First-principles data

[DFT (r2SCAN)] triclinic AlAs3In5NPSb (P1, no. 1): energy of mixing from AlIn5P2As3Sb and AlIn5N2As3Sb in the P1 structure = 7.031 meV/atom